Computed values

Q: What does harmonic transition-state theory on r2SCAN+rVV10//rev-vdW-DF2 give for the decomposition of adsorbed Ni(CH3CH(CH3)NCHCHNC(CH3)CH3) to an adsorbed Ni atom and adsorbed CH3CH(CH3)NCHCHNC(CH3)CH3 on the Al-terminated (10-11) surface of Ni2Al3 (remark: the same calculation in rev-vdW-DF2 missed its lab check on barriers)?
A: The log10 of the forward rate constant in s⁻¹ (200 °C) is 6.0, the log10 of the forward rate constant in s⁻¹ (300 °C) is 7.2, the log10 of the forward rate constant in s⁻¹ (400 °C) is 8.0 and the log10 of the backward rate constant in s⁻¹ (300 °C, per site at unit coverages) is 5.5.

Task: estimate the harmonic transition-state theory on RPBE//rev-vdW-DF2 result for the reaction HfHCp(NH)Cl* → HfHCpCl* + NH* on Hf/N-terminated HfN(100).
Answer: log10 of the forward rate constant in s⁻¹ (200 °C) -6.7, log10 of the forward rate constant in s⁻¹ (300 °C) -3.3, log10 of the forward rate constant in s⁻¹ (400 °C) -0.9 and log10 of the backward rate constant in s⁻¹ (300 °C, per site at unit coverages) 7.7